DFT results

- SiGe (No. 216), interstitial Fe diffusion, ordered zinc-blende, q=+1, unpaired electrons: 3: r2SCAN (remark: The search reached its limit of time before it had tried every likely hop, so a lower path is likelier than usual) energy barrier for three-dimensional migration 0.61 eV
- CaPdIn (No. 62), (100) surface, Ca termination above In: r2SCAN change in distance of the outermost Ca atoms from the slab midplane on relaxation -0.20 Å
- monoclinic ZrO2 (No. 14), Nb–Ca complex (Nb_{Zr}–Ca_{Zr}): HSE06 metastable acceptor ionization energy (0/1-) 0.73 eV, metastable E_CBM - E(0/1-) 4.48 eV
- pyrite-type ZnO2, (210) surface, half a layer of O termination above half a layer of Zn, half a layer of O and O: r2SCAN change in distance of the outermost O atoms from the slab midplane on relaxation -0.07 Å
- GaN, O–F complex (O_{N}–F_{N}): HSE06 E_bind (p-type limit, EF = Ev, energy cost of separating the pair) -0.88 eV, E_bind (EF = Ev + Eg/2, energy cost of separating the pair) -0.88 eV, E_bind (n-type limit, EF = Ec, energy cost of separating the pair) 0.41 eV, E_bind (neutral pair from neutral constituents, energy cost of separating the pair) 0.41 eV
- tau7-Fe2Al3Si3, (011) surface, Si termination above Si and Fe3Al4Si: r2SCAN half the trace of the surface stress tensor (tensile positive) 0.7 N/m
- La3ZnAlS7 (No. 173), Zn antisite on the Al site (Zn_{Al}): HSE06 E(1+/1-) - E_VBM 0.59 eV, E_CBM - E(1+/1-) 2.72 eV
- LaRhO3 (Pnma), La on Rh's site, in the growth that favours it most: r2SCAN with HSE06 band edges formation energy for EF in the middle of the band gap 2.16 eV